Calculated properties

Compound & System & Theory & Remark & Result \\
\hline
H atom adsorbed on Mo(110) at a Si precoverage of 14.3 nm⁻² & A = 1.75 nm² & rev-vdW-DF2 & the surface itself rearranges & net Bader charge on the adsorbate -0.61 e; work function change on adsorption 0.03 eV; highest harmonic wavenumber of the adsorbate 2019 cm-1 \\
CH₂C(C)CC(CH)CH₂ on Ru(10-15) & - & rev-vdW-DF2 & - & net Bader charge on the adsorbate -1.31 e; work function change on adsorption (one adsorbate per 1.35 nm²) -0.31 eV; highest harmonic wavenumber of the adsorbate 3087 cm-1 \\
acetic acid adsorbed on amorphous SiO2 with 2.1 OSiMe3 and 2.1 OH per nm² & associative (non-dissociative) adsorption at 0.69 nm⁻² & r2SCAN+rVV10 & one small patch, and a learned potential made the glass; the surface is metastable, as it has a lower form; at best metastable, as a reacted form is lower in r2SCAN+rVV10 & net Bader charge on the adsorbate 0.01 e; vacuum level shift on adsorption -0.18 eV \\